DFT results

Calculations on BaZn2AlSn [I4mm] with optPBE-vdW yield an enthalpy of formation of -0.38 eV/atom.

With SevenNet-l3i5 (machine-learned potential), we obtain for Ga7P2As2Sb3 [R3m] an enthalpy of formation of -0.24 eV/atom.

Calculations on Hf2In2N [R-3m] with r²SCAN+D3(BJ)-ATM yield an enthalpy of formation of -0.92 eV/atom.

With optB88-vdW, we obtain for Hf3NbCN2 [I4mm] (remark: doubtful: it includes the strain energy of another functional's geometry) an enthalpy of formation of -1.40 eV/atom.

Calculations on ScCo3B [Pm-3m] with DFT (PBEsol) yield an enthalpy of formation of -0.42 eV/atom.

Calculations on VMoSi2 [Pmm2] with HSE06 hybrid DFT (remark: doubtful: it includes the strain energy of another functional's geometry) yield an enthalpy of formation of -0.29 eV/atom.

Calculations on NaTiSe2 [I-4m2] with DFT-LDA yield an enthalpy of formation of -0.95 eV/atom.

Calculations on YLuInF7 [Amm2] with r²SCAN+rVV10 yield an enthalpy of formation of -3.89 eV/atom.

With PET-OMat-S (machine-learned potential), we obtain for In2Ga2AlP5 [I-4m2] an enthalpy of formation of -0.37 eV/atom.

Calculations on Sc4InB2S [P-6m2] with DFT (PBEsol) yield an enthalpy of formation of -0.66 eV/atom.

Calculations on Ga4C3 [R-3m] with HSE06 hybrid DFT yield an enthalpy of formation of 0.47 eV/atom.

With r2SCAN meta-GGA, we obtain for TaW2Mo5 [I4/mmm] an enthalpy of formation of -0.08 eV/atom.

Calculations on AgCuCdGeS4 [I-4] with HSE06 hybrid DFT yield an enthalpy of formation of -0.49 eV/atom.

Calculations on Ga5BP6 [Pmm2] with r²SCAN+D3(BJ)-ATM yield an enthalpy of formation of -0.43 eV/atom.

Calculations on BaAgGaGe2 [I-4m2] with AM05 (remark: doubtful: it includes the strain energy of another functional's geometry) yield an enthalpy of formation of -0.39 eV/atom.

Calculations on Ti3RuRh2 [P4/mmm] with RPA@r²SCAN yield an enthalpy of formation of -0.74 eV/atom.

Calculations on HfSi2C3 [Pmm2] with DFT (PBEsol) yield an enthalpy of formation of -0.05 eV/atom.

Calculations on HfTiTaN3 [I4mm] with DFT (PBEsol) yield an enthalpy of formation of -1.62 eV/atom.

With AM05, we obtain for Y2SeS2 [C2/c] (remark: doubtful: it includes the strain energy of another functional's geometry) an enthalpy of formation of -1.97 eV/atom.

With HSE06 hybrid DFT, we obtain for CaSbN [P21/m] an enthalpy of formation of -0.54 eV/atom.

Calculations on AgAuCaGeTe4 [I-4] with PET-MAD-S 1.6 (machine-learned potential) yield an enthalpy of formation of -0.41 eV/atom.

With HSE06 hybrid DFT, we obtain for Mg2MnHf3Ir6 [Immm] an enthalpy of formation of -0.96 eV/atom.

Calculations on Be2Zr [P6/mmm] with DFT-LDA yield an enthalpy of formation of -0.15 eV/atom.

With MACE-MPA-0 (machine-learned potential), we obtain for K2AuBr3Cl [Amm2] an enthalpy of formation of -1.27 eV/atom.